First-principles data

formula & system & theory & remark & result \\
\hline
amorphous Si3N4 with 4.3 NH2 and 4.3 NH per nm² & MoO2Cl2 adsorbed on a full inhibitor layer of benzotriazole (bound by benzotriazole + NH2* → C6H4N3* + NH3; 3.4 per nm²), less one molecule per cell,, 1.16 nm² cell & r2SCAN+rVV10 & one patch of a glass that a learned potential made; the slab has a lower form & nearest-neighbour distance from the molecule's Cl to surface H 2.42 Å; minimum Mo(molecule)–N(inhibitor) distance 2.25 Å; elevation of the precursor's Mo above the highest non-hydrogen atom of the undisturbed layer -3.3 Å; net Bader charge of the adsorbed molecule -0.20 e \\
methylated a-SiO2 representing SiOCH, with surface densities of 2.8 nm⁻² for Si-CH3 and 1.4 nm⁻² for OH & MoCl5 adsorbed on a full inhibitor layer of (dimethylamino)trimethylsilane (bound by SiMe3(NMe2) + H* → SiC3H9* + C2H7N; 0.7 per nm²), cell footprint 1.45 nm² & r2SCAN+rVV10 & one patch of a glass that a learned potential made; the slab may have a lower form & nearest-neighbour distance from the molecule's Cl to surface H 2.75 Å; elevation of the precursor's Mo above the highest non-hydrogen atom of the undisturbed layer -0.6 Å; net Bader charge of the adsorbed molecule 0.00 e \\